ordered Ba$_{0.5}$Sr$_{0.5}$Mo$_{0.5}$W$_{0.5}$O$_4$ (I$\bar{4}$m2) / LDA+U / shear modulus (Hill average): 18.23 GPa / Young's modulus (Hill average): 50.34 GPa / elastic constant C11: 129.5 GPa / elastic constant C12: 28.93 GPa / elastic constant C13: 40.70 GPa / elastic constant C33: 159.0 GPa
Au$_6$PdMg (I4/mmm) / EAM (force field) / shear modulus (Hill average): 28.15 GPa / Young's modulus (Hill average): 79.34 GPa / elastic constant C11: 162.9 GPa / elastic constant C12: 136.1 GPa / elastic constant C13: 136.4 GPa / elastic constant C33: 166.8 GPa
ordered CaAuAs$_{0.75}$P$_{0.25}$ (Cm) / PET-OMat-S+D3(BJ) (machine-learned potential) / shear modulus (Hill average): 35.28 GPa / Young's modulus (Hill average): 90.30 GPa / highest zone-centre vibration of the computed cell: 288.3 cm⁻¹ / energy of mixing from CaAuAs and CaAuP in the P63mc structure: 4.241 meV/atom / Poisson's ratio (Hill average): 0.280 / longitudinal speed of sound in a polycrystal: 3.833 km/s
W$_2$Nb$_2$VTaC$_6$ (Amm2) / MACE-MPA-0 (machine-learned potential) / shear modulus (Hill average): 162.5 GPa / Young's modulus (Hill average): 421.0 GPa / highest zone-centre vibration of the computed cell: 636.7 cm⁻¹ / Poisson's ratio (Hill average): 0.295 / longitudinal speed of sound in a polycrystal: 7.103 km/s / transverse speed of sound in a polycrystal: 3.830 km/s